DFT results

Compound  Symmetry  Case  Theory  Density of states within about 0.2 eV of the Fermi energy [states/eV per atom]  Strain energy [meV/atom]  Average in-plane stress (tensile positive) [GPa]
HfCoNiSi3  R3m  +1% biaxial strain in the (0001) plane, other dimensions held  DFT-r2SCAN  0.319  3.411  3.696